dissociation RuO(Me-amd)* → RuO* + Me-amd* on the Ru(10-11) surface, Me-amd: N,N'-dimethylacetamidinate
functional: optB88-vdW//rev-vdW-DF2
remark: the same calculation in rev-vdW-DF2 missed its lab check
intrinsic activation energy of the surface step, from the adsorbed reactant: 0.47 eV

the reaction CHNH* → CNH* + H* on Mo(110)
functional: r2SCAN+rVV10//rev-vdW-DF2
remark: the same calculation in rev-vdW-DF2 missed its lab check
intrinsic activation energy of the surface step, from the adsorbed reactant: 1.17 eV